Calculations on a (1 1 0) slab of RuCo4La (space group #65) with r2SCAN yield a work function of 2.7 eV. With r2SCAN+U+rVV10, we obtain for NiCo2SnO6 (space group C2/m) a calculated least direct gap of 1.01 eV. Calculations on Mn3Ni3N2 (space group C2) with r2SCAN yield a density of 7.06 g/cm³, an energy above competing phases of 247 meV/atom, a cohesive energy of 4.30 eV/atom and a states at Fermi level of 0.53 per eV per atom. With r2SCAN, we obtain for WC-type tantalum(III) nitride a net moment of 0.0 μB per atom. Calculations on GeSe (space group R-3m) with r2SCAN+rVV10 yield an energy of formation of -0.2 eV per atom. In experiments on GeSe (Pnma), the formation enthalpy is -50.3 kJ/mol (298.15 K, fluorine combustion calorimetry). Calculations on Zn2OS (space group P21) with r2SCAN+rVV10 yield a volume of 16 Å³ per atom. Calculations on Sn2ZnHgSb4 (space group #82) with HSE06 yield a calculated band gap of 0.0 eV. With r2SCAN, we obtain for OsBa2C2 (space group #12) a density of 6.92 g/cm³, an energy above competing phases of 126 meV/atom and a cohesive energy of 5.45 eV/atom. With r2SCAN, we obtain for InGe (space group #2) a volume of 25 Å³ per atom. Calculations on Ni2Fe4Y3Ge6 (space group #139) with r2SCAN (remark: the magnetic order is undecided) yield a largest atomic moment of 2.78 μB, a magnetisation of 0.52 T, a size of the spin polarisation at Fermi level of 27 % and a lead of parallel spins over the best other order of 3 meV per magnetic atom. With r2SCAN, we obtain for GaAg3SiO5 (space group #143) a calculated least direct gap of 1.90 eV. Calculations on VTeF (space group #36) with r2SCAN+rVV10 yield a density of 5.86 g/cm³, an energy above competing phases of 44 meV/atom, a cohesive energy of 4.53 eV/atom and a states at Fermi level of 0.03 per eV per atom. With r2SCAN+rVV10, we obtain for CrGa3Te6 (space group #11) (remark: the magnetic order is undecided) a largest atomic moment of 3.19 μB and a lead of parallel spins over the best other order of 0.0 meV per magnetic atom. Calculations on Cs6MgGe6Si2 (space group Fmm2) with HSE06 yield a calculated least direct gap of 1.87 eV, a calculated band gap with spin-orbit coupling of 1.87 eV, a density of 3.84 g/cm³ and an energy above competing phases of 12 meV/atom. Calculations on In2TeSe5 (space group P1) with r2SCAN+rVV10 yield a volume of 29 Å³ per atom. With r2SCAN, we obtain for Al8Fe5 (space group #123) a volume of 15 Å³ per atom.